Calculated properties

hydroxylated m-HfO$_{2}$($\bar{1}$11) slab with 2.3 singly coordinated and 2.3 bridge-bonded OH groups per nm² of surface, surface Hf atom (bonded to 6 O, and to O of the adsorbate; 1.8 Å below the adsorbate-free surface's top heavy atom; one of 2 alike) beside the adsorbed product of the step O-H* + SiPh(OMe)3 → O-SiPh(OMe)2* + MeOH, coverage 0.76 per nm² / HSE06 ΔSCF on r²SCAN+rVV10 geometries (remark: its lab check passed, but had no case like this; the product may have lower forms; less sure for a transition metal in a compound) / ΔE$_{B}$(Hf 4f7/2) relative to the substrate line 0.06 eV
bare (100)-oriented silicon surface with asymmetric dimers in a primitive (2×2) pattern, Hf atom (bonded to 4 I, and to 2 Si of the surface) of intact adsorbed HfI4, coverage 0.85 per nm² / PBEsol ΔSCF on r²SCAN+rVV10 geometries (remark: not checked against measurements; less sure, as electrons probably drifted into a level that the hole pulls down; less sure for a transition metal in a compound) / Hf 4f7/2 XPS peak shift in binding energy, referenced to Hf with 4 bonded I neighbours in HfI$_{4}$ vapour -2.28 eV
α-Al$_{2}$O$_{3}$ (0001) (hydroxylated, bridging OH: 15.3 nm⁻²), Hf atom (in C12H27HfO3; bonded to 3 O, and to 3 O of the surface) of the adsorbed product of the step O-H* + Hf(OtBu)4 → O-Hf(OtBu)3* + tBuOH, coverage 0.73 per nm² / HSE06 ΔSCF on r²SCAN+rVV10 geometries (remark: not checked against measurements; the product may have lower forms; less sure for a transition metal in a compound) / core-level Hf 4f7/2 binding-energy shift (relative to Hf bonded to 4 O in gaseous Hf(OtBu)4) -1.17 eV
amorphous InGaZnO$_{4}$ surface at a coverage of 6.9 OH per nm², Hf atom (bonded to 3 N and 5 C, and to O of the surface) of intact adsorbed HfCp(NMe2)3, coverage 0.86 per nm² / PBEsol ΔSCF on r²SCAN+rVV10 geometries (remark: not checked against measurements; one small patch, and a learned potential made the glass; the surface is metastable, as it has a lower form; less sure for a transition metal in a compound) / Hf 4f7/2 core-level shift relative to Hf bonded to 3 N and 5 C in gas-phase HfCp(NMe2)3 0.32 eV
silanol-terminated SiO$_{2}$ (α-cristobalite, (101) face) with 4.9 single ≡Si–OH sites per nm², Hf atom (in Cl3H2Hf2O3; bonded to 2 O and 3 Cl) of the adsorbed product of the step Hf-O-H* + HfCl4 → Hf-O-HfCl3* + HCl (earlier: HfCl4 binds at O-H and loses Cl as HCl, then H2O replaces the grafted group's Cl with OH, releasing HCl (three times)), coverage 0.61 per nm² / r²SCAN ΔSCF on r²SCAN+rVV10 geometries (remark: not checked against measurements; the product may have lower forms; less sure for a transition metal in a compound) / Hf 4f7/2 XPS peak shift in binding energy, referenced to Hf with 4 bonded Cl neighbours in HfCl$_{4}$ vapour -1.28 eV / Hf 4f7/2 initial-state shift vs. Hf bound to 4 Cl in HfCl$_{4}$(g) -0.67 eV / final-state contribution to the Hf 4f7/2 core-level shift relative to Hf bonded to 4 Cl in gas-phase HfCl$_{4}$ -0.61 eV
gaseous dichlorobis(cyclopentadienyl)hafnium (HfCp2Cl2), Hf atom (bonded to 2 Cl and 10 C), isolated molecule / r²SCAN ΔSCF on r²SCAN+rVV10 geometries (remark: its lab check passed, but lacked some of these elements; less sure for a transition metal in a compound) / Hf 4f7/2 XPS peak shift in binding energy, referenced to Hf with 4 bonded Cl neighbours in HfCl$_{4}$ vapour -2.06 eV / Hf 4f7/2 initial-state shift vs. Hf bound to 4 Cl in HfCl$_{4}$(g) -1.47 eV / final-state contribution to the Hf 4f7/2 core-level shift relative to Hf bonded to 4 Cl in gas-phase HfCl$_{4}$ -0.59 eV
Ru(0001), with a quarter layer of O in hcp hollows (2×2), Hf atom (in Cl3Hf; bonded to 3 Cl, and to O and Ru of the surface) of the adsorbed product of the step HfCl4 → HfCl3* + Cl*, coverage 0.99 per nm² / RPBE ΔSCF on r²SCAN+rVV10 geometries (remark: not checked against measurements; the product may have lower forms; less sure for a transition metal in a compound) / hafnium 4f7/2 core-electron binding energy shift (ΔCEBE) from Hf bonded to 4 Cl in gaseous HfCl$_{4}$, after addition of the work function of the surface without adsorbate -3.41 eV
OH-terminated m-ZrO$_{2}$($\bar{1}$11) (4.5 bridging OH nm⁻²), Hf atom (in C7H11HfN; bonded to N and 5 C, and to 2 O of the surface) of the adsorbed product of the step O-H* + O-Hf(C5H5)(NMe2)2* → (O)2Hf(C5H5)(NMe2)* + HNMe2 (earlier: HfCp(NMe2)3 binds at O-H and loses NMe2 as HNMe2), coverage 0.75 per nm² / PBEsol ΔSCF on r²SCAN+rVV10 geometries (remark: not checked against measurements; the product may have lower forms; less sure for a transition metal in a compound) / Hf 4f7/2 core-level shift relative to Hf bonded to 3 N and 5 C in gas-phase HfCp(NMe2)3 0.07 eV
clean (110) surface of RuAl, Hf atom (bonded to 3 N and C, and to Ru and Al of the surface) of intact adsorbed HfCp(NMe2)3, coverage 1.00 per nm² / PBEsol ΔSCF on r²SCAN+rVV10 geometries (remark: not checked against measurements; partly dissociated, with a bond stretched by over 18%; at best metastable, as a reacted form is lower; less sure for a transition metal in a compound) / core-level Hf 4f7/2 binding-energy shift (relative to Hf bonded to 3 N and 5 C in gaseous HfCp(NMe2)3, after adding the adsorbate-free surface's work function) -0.65 eV
gaseous tetrakis(tert-butoxo)hafnium (Hf(OtBu)4), Hf atom (bonded to 4 O), isolated molecule / HSE06 ΔSCF on r²SCAN+rVV10 geometries (remark: its lab check passed, but lacked some of these elements; less sure for a transition metal in a compound) / Hf 4f7/2 XPS peak shift in binding energy, referenced to Hf with 4 bonded Cl neighbours in HfCl$_{4}$ vapour -3.18 eV
clean (110) surface of GaAs, Hf atom (in Cl3Hf; bonded to 3 Cl, and to As of the surface) of the adsorbed product of the step HfCl4 → HfCl3* + Cl*, coverage 0.74 per nm² / HSE06 ΔSCF on r²SCAN+rVV10 geometries (remark: not checked against measurements; the product may have lower forms; less sure, as electrons probably drifted into a level that the hole pulls down; less sure for a transition metal in a compound) / Hf 4f7/2 XPS peak shift in binding energy, referenced to Hf with 4 bonded Cl neighbours in HfCl$_{4}$ vapour -2.09 eV
clean (010)-oriented NiSi surface (Pnma convention, b shorter than a and c), Hf atom (bonded to 4 Cl, and to 2 Ni and Si of the surface) of intact adsorbed HfCl4, coverage 0.89 per nm² / PBEsol ΔSCF on r²SCAN+rVV10 geometries (remark: not checked against measurements; the thin slab distorts; the surface is metastable, as it has a lower form; less sure for a transition metal in a compound) / hafnium 4f7/2 core-electron binding energy shift (ΔCEBE) from Hf bonded to 4 Cl in gaseous HfCl$_{4}$, after addition of the work function of the surface without adsorbate -3.13 eV